Simulation summary

We ran r2SCAN+rVV10 + harmonic transition-state theory on rescaled r2SCAN geometries and vibrations on P interstitial migration in TaN (tantalum nitride) in #187 (P replacing N at rest, the N atom expelled, D along [001] (slowest direction)) (remark: not checked against measurements; the small cell strains the interstitial, raising its energy; the small cell strains the saddle, raising its energy; a lower path may have been missed; most of the impurity would be trapped at vacancies, so a measured diffusivity would be lower) and found that its log10 diffusivity (m²/s, T = 100 °C) is -84.0, its log10 diffusivity (m²/s, T = 400 °C) is -49.3, its log10 diffusivity (m²/s, T = 800 °C) is -33.2, its Arrhenius activation energy E_a of diffusion at 400 °C is 5.77 eV and its log₁₀[D₀/(m² s⁻¹)] at 400 °C is -6.1.
When a Ga atom (bonded to 5 O at 1.85 to 2.23 Å) in amorphous In-Ga-Zn oxide (In:Ga:Zn = 3:1:1) (defect-free, quenched sample 7) is calculated with r2SCAN with semicore states (remark: such values missed their lab check; a learned potential made the glass), the C_Q (e²qQ/h) of ⁷¹Ga is 14.9 MHz.
When Pt interstitial migration in hafnon (hafnium silicate) (path: the lowest for long-range travel along one line, charge +2) is calculated with DFT (PBEsol) (remark: not checked against measurements), the lowest eigenvalue of the saddle-point elastic dipole tensor relative to the orientation-averaged ground state (positive for lattice expansion) is -3.3 eV, the second-largest eigenvalue of the migration dipole tensor P_sad − ⟨P_gs⟩, ground state averaged over its orientations, positive sign for dilation is 0.4 eV and the highest principal value of the activation elastic dipole tensor (saddle point minus orientation-averaged ground state, positive for expansion) is 2.6 eV.
When the (In_Ga–Li_Ga) defect complex in beta-gallium oxide in #12 (charge -1, spin 1/2, on the Ga site with 4 O at a mean 1.84 Å and the Ga site with 6 O at a mean 2.00 Å, about C1 symmetry, nucleus: Ga with 4 O at 1.78 to 1.88 Å, 3.23 Å from the atom with the most spin) is calculated with PBEsol on HSE06 geometries (remark: the isotropic part lacks core polarization), the A_iso(⁶⁹Ga) is -25.1 MHz and the Ga-69 dipolar hyperfine constant A_dip (A∥ = A_iso + 2A_dip) is 0.08 MHz.
When the recoil ejection of H2O from the surface of initially bare amorphous InGaZnO4, then modified (added HCl: 6.0 per nm²) (kick along the outward normal to the group H2O as a whole, which has 1 O-Ga bond to the surface and whose O lies 1.87 Å below the highest atom, 1.16 nm² cell at 0 K) is calculated with HSE06 on r2SCAN geometries (remark: not checked against measurements; a learned potential made the glass), the neutral H2O removal energy at frozen geometry is 2.61 eV.
We ran DD-PBE0 on HSE06 geometries on the (Ti_Zr–F_i) defect complex in monoclinic zirconia (charge -2, spin 1/2, about C1 symmetry, nucleus: Ti with 7 O at 1.97 to 2.44 Å, part of the defect and with the most spin) (remark: transition-metal guests' couplings missed their lab check; much of the isotropic part may be the PAW potential's error; the orbital term is left out, and may be large) and found that its A_iso(⁴⁷Ti) is 40.3 MHz.
We ran r2SCAN+rVV10 on the band of the umbrella of CH3 bonded to Si (3 modes per cell) at the reacting site before the step O-SiMe3* + [AlMe2(OiPr)]2 → O-Al2Me3(OiPr)2* + SiMe4 (earlier: SiMe3(NMe2) binds at O-H and loses NMe2 as HNMe2) on Q³ α-cristobalite SiO2(101) surface (4.9 SiOH nm⁻²) (lateral cell size 1.6 nm²) (remark: such values missed their lab check in r2SCAN+rVV10) and found that its lower end of the band's harmonic frequency range is 1268 cm⁻¹ and its highest harmonic frequency in the band is 1279 cm⁻¹.
When HfO2:Li (Pca2₁, 6.25% cation-site substitution, 4.69% of O sites vacant for charge balance) (σ = 0, single SQS configuration, Hf30Li2O61) is calculated with r2SCAN meta-GGA (remark: not checked against measurements), the unit-cell edge length a is 5.216 angstrom, the lattice constant b is 5.037 angstrom and the unit-cell edge c is 5.087 angstrom.
We ran r2SCAN meta-GGA on B at a vacancy trap on the V sublattice of VSi2 (vanadium disilicide) in #180 (B coordination: 4 Si + 3 V, vacancy E_f included, B ref.: B2H6 with H2 evolved, V ref.: pure element) (remark: not checked against measurements) and found that its heat of solution without zero-point correction is 4.29 eV and its heat of solution with zero-point correction is 3.97 eV.
We ran RPBE at r2SCAN's lattice on the (P_N–F_i) defect complex in GaN (gallium nitride) (Cs geometry, charge q = +1) and found that its F-P bond distance at the defect site is 1.699 angstrom.
When antipolar orthorhombic (Pbca) ZrO2 with Al on 3.12% of the cation sites and V on 3.12% of the cation sites (stress-free, one quasi-random Zr30AlVO64 cell) is calculated with r2SCAN+rVV10 (remark: not checked against measurements), the shortest cell edge in the pseudocubic setting is 5.013 angstrom, the intermediate edge length of the pseudocubic cell is 5.066 angstrom and the length of the longest pseudocubic cell edge is 5.232 angstrom.
When the reaction CpZrCl3* + AlI3* → CpZrCl2* + AlClI3* on the Al-terminated ZrAl3(110) surface (D0_23 structure) is calculated with optB88-vdW//rev-vdW-DF2 (remark: this method puts whole depositions too far uphill), the reaction energy relative to isolated adsorbed species, without coadsorbate interactions is 0.50 eV.
When MoTe2 in P63/mmc (2H polytype) is calculated with r2SCAN+rVV10, the Bader atomic charge on Te, site with 3 Mo neighbours is -0.32 e and the Bader atomic charge on Mo, site with 6 Te neighbours is 0.64 e.
We ran PBE0-D3(BJ)//ωB97X-D3(BJ) on the gas-phase dissociative ionization e⁻ + Cr(CO)5(NCMe) → Cr(CO)5 + MeCN⁺ + 2 e⁻ (NCMe: acetonitrile) (remark: not checked against measurements) and found that its 0 K thermochemical limit for the reaction is 13.12 eV.
When the reaction Al(C2H5)* → Al* + C2H5* on Al/Cu-terminated θ-CuAl2(101) is calculated with rev-vdW-DF2, the Al–C distance in the transition state, breaking bond is 2.34 angstrom, the ν‡ (magnitude of the imaginary frequency, fixed slab) is 84 cm⁻¹, the net charge on the adsorbate at the saddle point (Bader partitioning) is -0.32 e and the E_ZPE(TS) − E_ZPE(IS) is -0.04 eV.
We ran optB88-vdW on rev-vdW-DF2 geometries on an ordered monolayer of the phosphonic acid C18H39O3P (R-PO(OH)2 → RPO3H* + ½ H2, R = octadecyl) on bare Pt(111) (3.75 molecules per nm², 1 per cell) (remark: this kind of calculation missed its lab check; such changes were mostly too negative; noisy by about 0.05 eV) and found that its work function shift relative to the uncoated surface is -1.74 eV.
We ran HSE06 hybrid DFT on a vacancy of O in ZrSiO4 in I41/amd (charge +1, spin 1/2, about Cs symmetry, nucleus: Zr with 8 O at 2.11 to 2.29 Å, 3.66 Å from the atom with the most spin) (remark: this charge is never the stable one; the isotropic part is numerically unsure by about 3 MHz; the isotropic part lacks core polarization) and found that its zirconium-91 principal hyperfine coupling (smallest in magnitude) is -13.0 MHz, its intermediate-magnitude principal value of the ⁹¹Zr hyperfine tensor is -13.1 MHz and its A(⁹¹Zr) principal value (largest in magnitude) is -19.6 MHz.
When the reaction SiH4(g) + H* → SiH3* + H2(g) (exchange with a surface group; the molecule's Si atom gives one of its own H atoms to the leaving group, and takes the surface's) at a surface Si atom on H-covered 3C-SiC(001)-2×1 (1.52 nm² cell) is calculated with r2SCAN+rVV10 (remark: not checked against measurements), the activation barrier from the adsorbed state is 2.36 eV, the transition-state energy relative to the separated reactants is 2.19 eV, the backward barrier from the adsorbed products is 2.10 eV and the effective energy barrier including the desorption step (largest climb from any state to any later state) is 2.36 eV.
When the surface reaction HCOOH_ads → COOH_ads + H_ads on Ru(0001) with 2.0 × 10¹⁴ cm⁻² of preadsorbed CH2CHCHCH2 (simulation cell of 1.02 nm² in the surface plane) is calculated with harmonic transition-state theory on RPBE//rev-vdW-DF2, the decadic logarithm of the forward rate coefficient in s⁻¹ at 200 °C is 7.1, the decadic logarithm of the forward rate coefficient in s⁻¹ at 300 °C is 8.0, the decadic logarithm of the forward rate coefficient in s⁻¹ at 400 °C is 8.7 and the log10(k_rev/s⁻¹) at 300 °C, per site at unit coverages is 1.1.
When the reaction Al(N(CH3)2)3* → Al(N(CH3)2)2* + N(CH3)2* on Al/Sc-terminated Al3Sc(111) precovered with 7.9 Br per nm² (simulation cell of 2.03 nm² in the surface plane) is calculated with harmonic transition-state theory on RPBE//rev-vdW-DF2 (remark: the surface itself rearranges; the layer rearranges into a higher form than its reference, and a lower one may exist; only an estimate, as no saddle converged; may be too fast, as any rise to the separated fragments isn't counted; the reactant is unbound in this method, so this means little), the decadic logarithm of the forward rate coefficient in s⁻¹ at 200 °C is -18.8, the decadic logarithm of the forward rate coefficient in s⁻¹ at 300 °C is -13.6 and the decadic logarithm of the forward rate coefficient in s⁻¹ at 400 °C is -9.9.
We ran harmonic transition-state theory on r2SCAN+rVV10//rev-vdW-DF2 on the reaction Pt(CH3)2(CO)2* → Pt(CH3)(CO)2* + CH3* on Si-terminated PtSi(011) (axes b < a < c) precovered with 17.7 Pt per nm² (simulation cell of 1.58 nm² in the surface plane) (remark: the same calculation in rev-vdW-DF2 missed its lab check on clean surfaces' barriers; may be too fast, as any rise to the separated fragments isn't counted) and found that its log₁₀ of the surface reaction probability per collision from the gas phase at 300 °C is 0.0.
We ran r2SCAN meta-GGA on decohesion at a (111) layer of interstitial oxygen atoms in Rh (rhodium) in #225 (Γ_O = 4.0 nm⁻² (1 per 4 primitive 2D cells), cell charge q = 0, cleaved between atomic planes spaced by 2.19 Å) (remark: r2SCAN probably overstates the clean faces' magnetism) and found that its rigid decohesion energy at an opening of 2.2 Å is 2.887 J m-2 and its energy per unit area to pull the two halves far apart without relaxation is 3.051 J m-2.
When a Se atom (bonded to 2 H, and to Hf of the surface) of intact adsorbed H2Se on hydroxylated monoclinic HfO2(-111), with 2.3 terminal OH and 2.3 bridging OH per nm² (coverage 0.76 per nm²) is calculated with HSE06 ΔSCF on r2SCAN+rVV10 geometries (remark: its lab check passed, but had no case like this; its calibration, in a metal, may not carry over; at best metastable, as a reacted form is lower), the Se 3d5/2 binding energy (referenced to the vacuum level of the adsorbate-free surface, calibrated to one measured line) is 61.62 eV.
When [Ta(C3H4O3)(OH)4]⁻(aq) (distorted octahedral, singlet, ligand bound by 1 alcohol O and 1 carboxyl O; ligand, in any protonation state: L-lactate) is calculated with B3LYP-D4/C-PCM with no outer waters, the bond length from Ta to the ligand's alcohol O is 1.965 angstrom, the r(Ta–O_carboxyl) is 2.165 angstrom, the shortest Ta–O(hydroxo) bond distance is 1.968 angstrom and the largest Ta–O(hydroxido) bond distance is 1.995 angstrom.